First-principles data

r²SCAN+rVV10 gives a single Mg adatom on monolayer MoTe2 (remark: this method missed its lab check on barriers) an E_d (hopping, easiest direction) of 0.075 eV.
HSE06//r²SCAN+rVV10 gives a single F adatom on clean MgO(100) (remark: the same calculation in r2SCAN+rVV10 missed its lab check on barriers) an E_d (hopping, easiest direction) of 0.009 eV.
RPBE gives a lone Zn ad-atom on Hf(0001) (remark: the same calculation in r2SCAN+rVV10 missed its lab check on barriers; the slab's magnetism may be an artefact) an E_d (hopping, easiest direction) of 0.150 eV.
GGA-PBEsol predicts that a lone Pd ad-atom on Ir(111) (remark: the same calculation in r2SCAN+rVV10 missed its lab check on barriers) has an E_d (hopping, easiest direction) of 0.190 eV.
r²SCAN+rVV10 predicts that an isolated Pb adatom on NH-terminated TiN(111) (1 ML NH on the sites of the next N layer) (remark: this method missed its lab check on barriers; an idealized termination) has an E_d (hopping, easiest direction) of 0.396 eV.
GGA-PBEsol gives an adsorbed Ti monomer on compressively strained Ru(0001) (3%, biaxial) (remark: not checked against measurements) an E_d (hopping, easiest direction) of 0.361 eV.
HSE06//r²SCAN+rVV10 predicts that a single Cu adatom on monolayer h-BN under 3% of biaxial tension (remark: the same calculation in r2SCAN+rVV10 missed its lab check on barriers) has an E_d (hopping, easiest direction) of 0.078 eV.
HSE06//r²SCAN+rVV10 gives one iron atom adsorbed on the bare (0001) face of β-phase Si3N4 (remark: the same calculation in r2SCAN+rVV10 missed its lab check on barriers; the surface is metastable, as it has a lower form) an E_d (hopping, easiest direction) of 1.513 eV.
GGA-PBEsol gives a single Al adatom on Pt(111) under 1.5% of biaxial compression (remark: not checked against measurements) an E_d (hopping, easiest direction) of 0.224 eV.
GGA-PBEsol gives an isolated Zn adatom on H-terminated Si(100)-(2×1) (one H per dimer atom) (remark: the same calculation in r2SCAN+rVV10 missed its lab check on barriers) an E_d (hopping, easiest direction) of 0.299 eV and a hopping diffusion barrier along the second easiest direction of 0.314 eV.
GGA-PBEsol gives a single Ti adatom on monolayer 1T-ZrS2 (remark: the same calculation in r2SCAN+rVV10 missed its lab check on barriers; assumes that the spin changes freely along the path) an E_d (hopping, easiest direction) of 1.217 eV.
GGA-PBEsol predicts that a lone Pd ad-atom on Cu(110) (remark: the same calculation in r2SCAN+rVV10 missed its lab check on barriers) has an E_d (hopping, easiest direction) of 0.394 eV, a hopping diffusion barrier along the second easiest direction of 1.697 eV and an exchange diffusion barrier with a surface atom of 0.407 eV.
RPBE predicts that an adsorbed Cu monomer on compressively strained Ti(0001) (3%, biaxial) (remark: not checked against measurements; the clean slab's structure differs between functionals) has an E_d (hopping, easiest direction) of 0.003 eV.
r²SCAN+rVV10 gives a lone Pd ad-atom on Al(111) (remark: this method missed its lab check on barriers) an E_d (hopping, easiest direction) of 0.057 eV.
RPBE gives a lone Cr ad-atom on Au(111) (remark: the same calculation in r2SCAN+rVV10 missed its lab check on barriers) an E_d (hopping, easiest direction) of 0.046 eV.
GGA-PBEsol gives a single adatom of Co on Mo(110) with one quarter of its top-layer sites taken by Pb (remark: not checked against measurements; the adatom is metastable, as it's lower once it enters or rearranges the surface; the added element's arrangement is assumed) an E_d (hopping, easiest direction) of 1.175 eV and an exchange diffusion barrier with a surface atom of 1.091 eV.
r²SCAN+rVV10 gives a single Sn adatom on bare CoSi2(111), ending in a Si-Co-Si trilayer (remark: this method missed its lab check on barriers) an E_d (hopping, easiest direction) of 0.625 eV.
r²SCAN+rVV10 gives a lone P ad-atom on W(110) (remark: this method missed its lab check on barriers) an E_d (hopping, easiest direction) of 0.924 eV.
RPBE gives an isolated nickel adatom on the (110) surface of tantalum subjected to 3% tensile biaxial strain (remark: not checked against measurements) an E_d (hopping, easiest direction) of 0.492 eV.
RPBE predicts that a single V adatom on Ag(111) (remark: the same calculation in r2SCAN+rVV10 missed its lab check on barriers) has an E_d (hopping, easiest direction) of 0.025 eV.
r²SCAN+rVV10 predicts that a single Rh adatom on monolayer 1T-HfS2 (remark: this method missed its lab check on barriers) has an E_d (hopping, easiest direction) of 0.839 eV.
rev-vdW-DF2 predicts that a single Ni adatom on monolayer WS2 under 1.5% of biaxial tension (remark: the same calculation in r2SCAN+rVV10 missed its lab check on barriers) has an E_d (hopping, easiest direction) of 0.847 eV.
rev-vdW-DF2 predicts that a lone W adatom on biaxially stretched graphene (3% tensile strain) (remark: the same calculation in r2SCAN+rVV10 missed its lab check on barriers; assumes that the spin changes freely along the path; functionals disagree on its spin) has an E_d (hopping, easiest direction) of 0.264 eV.
r²SCAN+rVV10 gives a single Ag adatom on clean ZrN(100) (remark: this method missed its lab check on barriers; the program warned about an electronic state) an E_d (hopping, easiest direction) of 0.083 eV.
RPBE predicts that a single Au adatom on Nb(110) (remark: the same calculation in r2SCAN+rVV10 missed its lab check on barriers) has an E_d (hopping, easiest direction) of 0.290 eV.
RPBE gives a lone Si ad-atom on Mg(0001) (remark: the same calculation in r2SCAN+rVV10 missed its lab check on barriers) an E_d (hopping, easiest direction) of 0.145 eV and an exchange diffusion barrier with a surface atom of 0.253 eV.
RPBE predicts that Zn adatom on θ-TaN(0001) with 1 ML NH at the next N sites (remark: the same calculation in r2SCAN+rVV10 missed its lab check on barriers; the program warned about an electronic state; an idealized termination) has an E_d (hopping, easiest direction) of 0.000 eV.
RPBE predicts that a lone Ag ad-atom on Rh(110) (remark: the same calculation in r2SCAN+rVV10 missed its lab check on barriers) has an E_d (hopping, easiest direction) of 0.351 eV, a hopping diffusion barrier along the second easiest direction of 0.736 eV and an exchange diffusion barrier with a surface atom of 0.986 eV.
GGA-PBEsol predicts that a single P adatom on clean GaN(10-10) (remark: the same calculation in r2SCAN+rVV10 missed its lab check on barriers) has an E_d (hopping, easiest direction) of 1.178 eV.
r²SCAN+rVV10 gives a single O adatom on bare RuAl(110) (remark: this method missed its lab check on barriers; the slab's magnetism may be an artefact) an E_d (hopping, easiest direction) of 0.746 eV.
rev-vdW-DF2 predicts that a single Hf adatom on clean TaC(100) (remark: the same calculation in r2SCAN+rVV10 missed its lab check on barriers) has an E_d (hopping, easiest direction) of 0.118 eV.
GGA-PBEsol predicts that Pd_1 on monolayer WSe2 (remark: the same calculation in r2SCAN+rVV10 missed its lab check on barriers) has an E_d (hopping, easiest direction) of 0.426 eV.